First-principles data

LAK with a full core hole on r2SCAN geometries run on melt-quenched amorphous InGaZnO4 (quench rate 270 K/ps), O atom (neighbours Ga at 1.78 Å (which has 4 O), Ga at 1.95 Å (5 O), Ga at 1.96 Å (5 O)), defect-free, quenched sample 7, 1 eV broadening, energy scale calibrated to ZnO's measured peak (remark: not checked against measurements; a learned potential made the glass) finished: O K-edge XAS peak cross-section (1st of 4 peaks) = 1.14 Mb, O K-edge XAS intensity at the top of peak 2 of 4 (as a cross section) = 0.78 Mb, O K-edge XANES peak cross-section (peak 3 of 4) = 0.64 Mb, σ_abs at the 4th of 4 O K-edge maxima = 0.39 Mb
r2SCAN with half a core hole run on amorphous InZnO_x (In/Zn = 5/1), O atom (of a hydroxyl; neighbours Zn at 1.96 Å (which has 4 O), In at 2.21 Å (6 O), In at 2.39 Å (6 O); H at 1.009 Å; 1.01 Å from the defect) at interstitial H (charge +1; as a hydroxyl; nearest metals Zn at 2.4 Å, In at 2.6 Å, In at 2.7 Å, In at 2.8 Å and Zn at 2.8 Å), 1 eV broadening, energy scale calibrated to ZnO's measured peak (remark: not checked against measurements; a learned potential made the glass) finished: O K-edge XAS peak cross-section (1st of 3 peaks) = 0.62 Mb, O K-edge XAS intensity at the top of peak 2 of 3 (as a cross section) = 1.41 Mb, O K-edge XANES peak cross-section (peak 3 of 3) = 1.12 Mb
LAK with a full core hole on r2SCAN geometries run on amorphous InGaO_x (In/Ga = 1/5), O atom (neighbours Ga at 1.87 Å (which has 4 O), Ga at 1.94 Å (5 O), Ga at 1.96 Å (5 O)), defect-free, quenched sample 7, 1 eV broadening, energy scale calibrated to ZnO's measured peak (remark: not checked against measurements; a learned potential made the glass) finished: O K-edge XAS peak cross-section (1st of 3 peaks) = 1.12 Mb, O K-edge XAS intensity at the top of peak 2 of 3 (as a cross section) = 0.67 Mb, O K-edge XANES peak cross-section (peak 3 of 3) = 0.46 Mb
r2SCAN with half a core hole run on amorphous InGaO_x (In/Ga = 1/2), O atom (neighbours Ga at 1.88 Å (which has 5 O), In at 2.11 Å (6 O), In at 2.14 Å (6 O), In at 2.43 Å (6 O)), defect-free, quenched sample 4, 1 eV broadening, energy scale calibrated to ZnO's measured peak (remark: not checked against measurements; a learned potential made the glass) finished: O K-edge XAS peak cross-section (1st of 4 peaks) = 1.12 Mb, O K-edge XAS intensity at the top of peak 2 of 4 (as a cross section) = 1.06 Mb, O K-edge XANES peak cross-section (peak 3 of 4) = 0.86 Mb, σ_abs at the 4th of 4 O K-edge maxima = 0.60 Mb
LAK with a full core hole on r2SCAN geometries run on amorphous Ga-Zn oxide (Ga:Zn = 1:5), O atom (neighbours Zn at 1.95 Å (which has 4 O), Zn at 1.95 Å (4 O), Zn at 1.96 Å (4 O), Zn at 2.05 Å (4 O)), defect-free, quenched sample 4, 1 eV broadening, energy scale calibrated to ZnO's measured peak (remark: not checked against measurements; a learned potential made the glass) finished: O K-edge XAS peak cross-section (1st of 2 peaks) = 1.12 Mb, O K-edge XAS intensity at the top of peak 2 of 2 (as a cross section) = 1.06 Mb
r2SCAN with a full core hole run on amorphous InZnO_x (In/Zn = 1/5), O atom (neighbours Zn at 1.89 Å (which has 3 O), Zn at 1.94 Å (3 O), Zn at 1.99 Å (4 O), In at 2.23 Å (6 O); 3.45 Å from the defect) at an O vacancy (charge +2; the missing O was bonded to 4 Zn; nearest metals Zn at 2.1 Å, Zn at 2.5 Å, Zn at 2.6 Å, Zn at 2.7 Å and Zn at 3.7 Å), 1 eV broadening, energy scale calibrated to ZnO's measured peak (remark: not checked against measurements; a learned potential made the glass; includes a lasting rearrangement of the glass) finished: O K-edge XAS peak cross-section (1st of 3 peaks) = 0.95 Mb, O K-edge XAS intensity at the top of peak 2 of 3 (as a cross section) = 0.96 Mb, O K-edge XANES peak cross-section (peak 3 of 3) = 0.55 Mb
r2SCAN with half a core hole run on amorphous InGaO_x (In/Ga = 1/1), O atom (of a hydroxyl; neighbours In at 2.22 Å (which has 5 O), In at 2.23 Å (5 O), In at 2.23 Å (6 O); H at 1.019 Å; 1.02 Å from the defect) at interstitial H (charge +1; as a hydroxyl; nearest metals Ga at 2.4 Å, In at 2.6 Å, In at 2.6 Å, In at 2.7 Å and In at 2.9 Å), 1 eV broadening, energy scale calibrated to ZnO's measured peak (remark: not checked against measurements; a learned potential made the glass) finished: O K-edge XAS peak cross-section (1st of 3 peaks) = 0.91 Mb, O K-edge XAS intensity at the top of peak 2 of 3 (as a cross section) = 1.47 Mb, O K-edge XANES peak cross-section (peak 3 of 3) = 0.52 Mb
r2SCAN with half a core hole run on amorphous In-Ga-Zn-O (In:Ga:Zn = 10:1:1), O atom (neighbours Ga at 1.85 Å (which has 4 O), In at 2.15 Å (6 O), In at 2.17 Å (5 O), In at 2.31 Å (6 O)), defect-free, quenched sample 5, 1 eV broadening, energy scale calibrated to ZnO's measured peak (remark: not checked against measurements; a learned potential made the glass) finished: O K-edge XAS peak cross-section (1st of 3 peaks) = 1.36 Mb, O K-edge XAS intensity at the top of peak 2 of 3 (as a cross section) = 0.79 Mb, O K-edge XANES peak cross-section (peak 3 of 3) = 0.92 Mb
r2SCAN with a full core hole run on amorphous In-Ga-Zn-O (In:Ga:Zn = 1:3:2), O atom (of a hydroxyl; neighbours Zn at 1.95 Å (which has 5 O), In at 2.10 Å (6 O); H at 0.983 Å; 0.98 Å from the defect) at interstitial H (charge +1; as a hydroxyl; nearest metals Zn at 2.3 Å, In at 2.6 Å, Ga at 2.8 Å, Zn at 2.9 Å and Ga at 2.9 Å), 1 eV broadening, energy scale calibrated to ZnO's measured peak (remark: not checked against measurements; a learned potential made the glass; includes a lasting rearrangement of the glass) finished: cross-section at the top of the only O K-edge NEXAFS peak = 1.44 Mb